Simulation summary

With r²SCAN+rVV10, we obtain for the reaction O-H* + HfCpCl3 → O-Hf(C5H5)Cl2* + HCl (HfCpCl3 = trichloro(cyclopentadienyl)hafnium) on methylated amorphous SiO2 as a model for SiOCH, with 2.8 Si–CH3 nm⁻² and 1.4 OH nm⁻² (1.45 nm² cell) (remark: this method missed its lab check on barriers; one patch of a glass that a learned potential made; the slab may have a lower form) an activation energy Ea referenced to the adsorbed state of 0.49 eV and an energy of the transition state with respect to the separated reactants of -0.30 eV. Calculations on P at an interstitial site (P(i)) in rhombohedral Sb2Te3 with DD-RSH-CAM (remark: a lower state may be missing; this method missed its lab check) yield a highest thermodynamically stable charge state of 0.00 e and a lower limit of the stable charge states of -1 e. Calculations on the band of the skeletal bend at C bonded to Mo and O (mixed with the skeletal bend at Mo bonded to five C and N; the lower in wavenumber of 2 such; one mode per cell) at the reacting site after the step Mo(CO)6 → Mo(CO)5* + CO on β-Si3N4(0001) with 6.0 NH2/nm² and 6.0 NH/nm² (1.5 nm² cell) with r²SCAN+rVV10 (remark: not checked against measurements; the product may have lower forms) yield an out-of-plane IR intensity per cell of 0.1 km/mol. Calculations on the gas-phase dissociative electron attachment e⁻ + tBuF → tBu⁻ + F (parent molecule: tert-butyl fluoride) with ωB97M-V//ωB97X-D3(BJ) (remark: not checked against measurements) yield a thermodynamic threshold (T = 0 K) of 5.12 eV. With r²SCAN-D4//ωB97X-D3(BJ), we obtain for the gas-phase dissociative electron attachment e⁻ + ZnMe(NiPr2) → ZnMe⁻ + NiPr2 (remark: not checked against measurements) a thermodynamic threshold (T = 0 K) of 2.18 eV. With rev-vdW-DF2, we obtain for the band of the bend of GeH bonded to Ge and two Si (2 modes per cell) at the reacting site after the step SiH3CH3(g) → SiH2CH3* + H* (at the two atoms of one dimer (bare Ge and bare Ge)) on otherwise H-covered Si(001)-2×1 (2.4 nm² cell) (remark: not checked against measurements; the product may have lower forms) an out-of-plane IR intensity per cell of 0.6 km/mol. With ωB97M-V//PBE0-D3(BJ), we obtain for the gas-phase reaction SiH2Br2 → SiHBr2 + H a bond dissociation enthalpy, ΔH_298 of 376.9 kJ/mol, a reaction Gibbs energy, ΔrG, at T = 298 K and p = 1 bar of 340 kJ/mol, a reaction Gibbs energy, ΔrG, at T = 500 K and p = 1 bar of 314 kJ/mol and a reaction Gibbs energy, ΔrG, at T = 700 K and p = 1 bar of 288 kJ/mol. With DFT (r2SCAN), we obtain for CaF2 in No. 225 (fluorite-type structure, in shear on (001) along [110], other stresses relaxed) a G (small strain) of 35 GPa. With DFT-PBEsol, we obtain for the band of the bend of GeH bonded to three Ge (4 modes per cell) at the reacting site before the step SiH3* → SiH* + H2(g) (at two bonded surface atoms (Ge-SiH3 and Ge-H)) on otherwise H-covered Ge(110) (1.4 nm² cell) (remark: not checked against measurements) an out-of-plane IR intensity per cell of 1.1 km/mol. With r²SCAN+rVV10//rev-vdW-DF2, we obtain for the reaction MoO2I2* → MoOI2* + O* on Si-terminated tetragonal MoSi2(112) (remark: this method puts whole depositions too far uphill; the surface itself rearranges) a ΔrE for separately adsorbed species of -0.74 eV. With LAK on r²SCAN geometries, we obtain for an O atom (neighbours Ga at 1.87 Å (which has 4 O), Ga at 1.95 Å (6 O), Zn at 2.06 Å (4 O), Zn at 2.08 Å (4 O); 3.28 Å from the defect) at an O vacancy (charge +1; the missing O was bonded to 2 Ga and 1 Zn; nearest metals Zn at 1.8 Å, Ga at 1.9 Å, Ga at 2.3 Å, Zn at 2.8 Å and Ga at 3.4 Å) in amorphous oxide of Ga and Zn in the atomic ratio 1:2 (remark: a learned potential made the glass; it may ionize in a larger cell; this form is never the stable one in HSE06) a s-projected atomic spin population (PAW sphere) of 0.004 electrons and an atomic p spin population (PAW sphere) of 0.034 electrons. Calculations on the aqueous cleavage of the Si-Si bond of SiH(NH2)2-SiH3 (a cluster model of silicon-rich nitride) by HF2⁻ (3 further explicit waters, etchant at 1 mol/L, associative path) with r²SCAN-D4/SMD//B3LYP-D4 (remark: this method missed its lab check) yield a free energy of the H-transfer transition state TS4 relative to the isolated reactants at 25 °C of -18.5 kJ/mol and a Gibbs free energy of the product complex relative to the separated reactants at 25 °C of -131.0 kJ/mol. With DFT (r2SCAN), we obtain for interstitial Al (Al(i)) in wurtzite AlN in No. 186 (charge -1) (remark: such values missed their lab check, which had only other elements) an initial-state Al 2p core-level binding energy shift relative to the pristine crystal for an atom 0.0 Å from the defect center of -2.27 eV, an initial-state Al 2p core-level binding energy shift relative to the pristine crystal for an atom 2.2 Å from the defect center of -0.51 eV, an initial-state chemical shift of the Al 2p binding energy with respect to the defect-free host, averaged over 2 atoms located 2.5 Å from the center of the defect of -0.31 eV, an initial-state chemical shift of the Al 2p binding energy with respect to the defect-free host, averaged over 2 atoms located 2.6 Å from the center of the defect of -0.54 eV, an initial-state Al 2p core-level binding energy shift relative to the pristine crystal for an atom 2.8 Å from the defect center of -0.29 eV and an initial-state chemical shift of the Al 2p binding energy with respect to the defect-free host, averaged over 2 atoms located 3.3 Å from the center of the defect of -0.34 eV. Calculations on Ti-vacancy-assisted migration of Ti-site Cr in C54-TiSi2 (path: the lowest for long-range travel along one line) with DFT (r2SCAN) (remark: a rival form or path lies close; not checked against measurements) yield a lowest principal value of the migration dipole tensor, P_saddle − ⟨P_ground⟩ with the ground state averaged over its orientations (positive when it dilates the lattice) of -1.9 eV, a ΔP2 (ΔP1 ≤ ΔP2 ≤ ΔP3), principal values of the saddle-point elastic dipole minus the orientation-averaged ground-state dipole, positive = expansive of 10.1 eV and a highest principal value of the activation elastic dipole tensor (saddle point minus orientation-averaged ground state, positive for expansion) of 18.0 eV. With r²SCAN+rVV10, we obtain for pseudomorphic Ir on single-layer MoS2 (2 monolayers) a workfunction of 5.08 eV, a shortest interfacial bond length to substrate S of 2.30 Å, a Bader charge per atom in the first layer of 0.12 e, a magnitude of the Hirshfeld spin population N↑ − N↓ per atom in the top layer of 1.01 Bohr magnetons and a d-band center of the topmost atomic layer (EF = 0) of -1.90 eV. Calculations on the reaction Ru(PhEt)(Et-chd) → Ru(PhEt)* + Et-chd* (Ru(PhEt)(Et-chd) = (1-ethyl-1,4-cyclohexadiene)(ethylbenzene)ruthenium) at a full inhibitor layer of butylphosphonic acid (bound by BuPO3H2 → PC4H10O3* + ½ H2; 5.7 per nm²), less one molecule per cell, on bare Ru(0001) (1.57 nm² cell, gas at 10 Pa) with transition-state theory on r²SCAN+rVV10 (remark: not checked against measurements; from a constrained structure, not a true saddle; the final products' energy is unknown; the inhibitors move aside, over an unknown barrier; the reference layer relaxed to a lower form; with estimated vibrations) yield a log10(net TOF / s⁻¹) at 150 °C, without competing reactions of -81.8, a log10(net TOF / s⁻¹) at 250 °C, without competing reactions of -66.3 and a log10(net TOF / s⁻¹) at 350 °C, without competing reactions of -55.6. With CCSD(T)//ωB97X-D3(BJ), we obtain for the gas-phase dissociative electron attachment e⁻ + P(NMe2) → P + NMe2⁻ (remark: not checked against measurements; spin-contaminated) a thermodynamic threshold (T = 0 K) of 2.26 eV. With PBE0-D3(BJ), we obtain for the gas-phase reaction Cu(OEt) → Cu(OH) + C2H4 a magnitude of the imaginary frequency at the transition state of 1257 cm^-1, a transition-state C-H bond length (bond being broken) of 1.601 Å, a transition-state O-C bond length (bond being broken) of 1.519 Å and a TS O-H bond distance (bond being made) of 1.114 Å. Calculations on a single Cu adatom at a close-packed step of Al(100) with transition-state theory on PBEsol with r²SCAN+rVV10's prefactor (remark: the same calculation in r2SCAN+rVV10 missed its lab check on barriers) yield a k_terrace per path for hopping (T = 25 °C) of 2.7e-05 s⁻¹, a k_terrace per path for hopping (T = 100 °C) of 0.079 s⁻¹, a k_terrace per path for hopping (T = 250 °C) of 700 s⁻¹ and a k_terrace per path for hopping (T = 400 °C) of 110000 s⁻¹. Calculations on the Cl⁻ + SnCl(OH2) dissociation channel of the weakly bound gas-phase adduct SnCl2(OH2)⁻ with ωB97M-V//ωB97X-D3(BJ) (remark: not checked against measurements) yield a dissociation energy (T = 0 K) of 1.96 eV. With DFT-PBEsol, we obtain for the (553) surface of NiSi2 (fluorite structure, unreconstructed, terrace ending in a whole Si-Ni-Si layer, vicinal to (111), lowest-energy edge termination in PBEsol at midway chemical potentials, whose least coordinated atom is Ni with 6 neighbours, stoichiometric) (remark: not checked against measurements) a surface energy of 1.31 J/m2. Calculations on ZrO2 (polar orthorhombic Pca2₁) doped with Sr on 3.12% of the cation sublattice and charge-balanced by vacancies on 1.56% of O sites ((001) film at -3% biaxial strain, one quasi-random Zr31SrO63 cell, uniform polarization reversal with oxygen crossing the cation planes, through Pbcm) with DFT (r2SCAN) (remark: the same calculation in r2SCAN+rVV10 missed its lab check; real films switch at far lower fields) yield an intrinsic coercive field from the maximum slope of the switching path, forward of 15.3 MV/cm and an Ec (intrinsic, max. path slope, backward) of 17.5 MV/cm. Calculations on the dissociation step *Al(CH3)2Cl2 → *Al(CH3)Cl2 + *CH3 on the (110) facet of NiAl terminated by both Al and Ni with harmonic transition-state theory on RPBE//rev-vdW-DF2 (remark: an earlier saddle may be higher; only an estimate, as no saddle converged) yield a log10(kf/s⁻¹) at 200 °C of 3.1, a log10(kf/s⁻¹) at 300 °C of 4.6, a log10(kf/s⁻¹) at 400 °C of 5.7 and a log10 kb (s⁻¹ per site, unit coverages) at 300 °C of 5.9. With DFT (r2SCAN), we obtain for a Ga atom (bonded to 5 O; 3.69 Å from the defect) at an O vacancy (charge +2; the missing O was bonded to 3 Ga; nearest metals Ga at 2.0 Å, Ga at 2.1 Å, Ga at 2.7 Å, Ga at 3.0 Å and Ga at 3.0 Å) in amorphous Ga2O3 (remark: not checked against measurements; a learned potential made the glass; without the cell's charged background, about 0.2 eV higher per unit of positive charge; with the core hole its sign may differ) a ΔEB(Ga 1s, initial state) with respect to the pristine-film Ga average of -0.06 eV and a ΔEB(Ga 1s, initial state) with respect to the same site in the defect-free cell of 0.13 eV.